Compound	Symmetry	Functional	Modulus of elasticity in shear [GPa]	Elastic modulus (E) [GPa]
K8Ba4Y4Se11SI3Br	No. 11	r2SCAN	17	41
ordered GaSe0.5S0.5	No. 160	r2SCAN	16	38
Nb3MnFe4Sb4	No. 215	r2SCAN	82	205
Cs2BiSb	No. 19	r²SCAN+rVV10	4	12
beta-diantimony tetroxide	No. 15	r²SCAN+rVV10	78	188
ordered Bi6W0.5Mo1.5TeO18	No. 1	r2SCAN	53	121
Cs2GaAlSe4	C2	r2SCAN	7	18
MoO3	R-3c	r2SCAN	62	135